DFT results

monolayer HfSSe on monolayer HfSe₂, Se-Hf-S from the bottom, in AbC AbC stacking, sites lettered from the bottom, anions in capitals, strained to a common lattice; optB86b-vdW (remark: not checked against measurements; sensitive to the choice of valence shells); vdW gap d_vdW (atomic plane to atomic plane) 3.025 angstrom
bilayer of α-In2Se3-type In2Te3 (fourfold side up) on α-In2Se3-type In2Te3 (fourfold side down) in AbBcA CaBbC stacking, sites lettered from the bottom, anions in capitals; rev-vdW-DF2 (remark: not checked against measurements; a layer's own planes slip at some shifts, so it may keep its form only by symmetry; sensitive to the choice of valence shells); vdW gap d_vdW (atomic plane to atomic plane) 3.140 angstrom
bilayer of BiTeBr (Br-Bi-Te from the bottom) on BiTeBr (Te-Bi-Br from the bottom) in AbC AcB stacking, sites lettered from the bottom, anions in capitals; rev-vdW-DF2 (remark: not checked against measurements; sensitive to the choice of valence shells); vdW gap d_vdW (atomic plane to atomic plane) 2.942 angstrom
top-layer PtSSe (S-Pt-Se from the bottom) over bottom-layer GaS, AbbA BcA stacking, sites lettered from the bottom, anions in capitals, strained to a common lattice; rev-vdW-DF2 (remark: not checked against measurements; sensitive to the choice of valence shells); vdW gap d_vdW (atomic plane to atomic plane) 2.920 angstrom
bilayer of GaSe-type GaInSe2 (Se-In-Ga-Se from the bottom) on GaSe-type GaInSe2 (Se-Ga-In-Se from the bottom) in AbbA BccB stacking, sites lettered from the bottom, anions in capitals; DFT-LDA (remark: not checked against measurements); vdW gap d_vdW (atomic plane to atomic plane) 2.953 angstrom; electrostatic potential offset between vacuum plateaus (top minus bottom) -16.3 mV; frequency of the shearing vibration between rigid layers 13.3 cm⁻¹; wavenumber of the rigid-layer breathing mode 24.7 cm⁻¹; atom-averaged electrostatic potential of the upper layer minus that of the lower layer -17.8 mV
antiparallel-stacked heterobilayer of CdCl₂ atop GaSe with the stacking sequence AbbA BaC, sites lettered from the bottom, anions in capitals, strained to a common lattice; r²SCAN+rVV10 (remark: not checked against measurements); vdW gap d_vdW (atomic plane to atomic plane) 3.176 angstrom; electrostatic potential offset between vacuum plateaus (top minus bottom) 44.2 mV; frequency of the shearing vibration between rigid layers 14.4 cm⁻¹; wavenumber of the rigid-layer breathing mode 28.6 cm⁻¹; electron transfer from the bottom layer to the top layer -1.06 ×10¹² cm⁻²
a bilayer of WSSe (Se-W-S from the bottom) on WSSe (S-W-Se from the bottom) in AbA BcB stacking, at +4% biaxial strain, sites lettered from the bottom, anions in capitals; optB86b-vdW (remark: not checked against measurements; sensitive to the choice of valence shells); vdW gap d_vdW (atomic plane to atomic plane) 3.183 angstrom
AbC AcB-stacked ZrSSe on ZrS₂, with ZrSSe ordered Se-Zr-S from the bottom, sites lettered from the bottom, anions in capitals, strained to a common lattice; DFT-LDA (remark: not checked against measurements); vdW gap d_vdW (atomic plane to atomic plane) 2.891 angstrom; electrostatic potential offset between vacuum plateaus (top minus bottom) 140.2 mV; frequency of the shearing vibration between rigid layers 16.3 cm⁻¹; wavenumber of the rigid-layer breathing mode 40.9 cm⁻¹